* MnFe2F9 (P4/mmm): PBE formation energy per atom -2.25 eV atom⁻¹
* orthorhombic Al2SiO2N2 (Cmc2_1, #36): r²SCAN V/N 11.9 A^3/atom